DFT results

According to one-shot HSE06 on r2SCAN+rVV10 orbitals and geometries, a free-standing (111) film of 5 cation layers cut from polar orthorhombic (Pca21) HfO2 (polar axis c, with 1 NH3 taken up on each face per 45 Å² cell) (remark: not checked against measurements; sensitive to the arrangement of H) has an IP − IP_bare (each from the bulk valence band edge and averaged over both faces) of -1.33 eV. At the one-shot HSE06 on r2SCAN+rVV10 orbitals and geometries level, a free-standing (-111) film of 5 cation layers cut from monoclinic (P21/c) Hf0.5Zr0.5O2 (Hf and Zr in alternate planes, with 2 × (O replaced by NH) on each face per 44 Å² cell) (remark: not checked against measurements; sensitive to the arrangement of H) shows an IP − IP_bare (each from the bulk valence band edge and averaged over both faces) of -1.12 eV. According to one-shot HSE06 on r2SCAN+rVV10 orbitals and geometries, a vacuum-separated ZrO<sub>2</sub> (110) slab containing 8 cation layers and constructed from the monoclinic structure (space group P21/c) (H<sub>2</sub>O coverage of 5 per 39 Å² on each side) (remark: not checked against measurements; some molecules are loosely bound and turn easily; sensitive to the arrangement of H) has an IP − IP_bare (each from the bulk valence band edge and averaged over both faces) of 0.68 eV.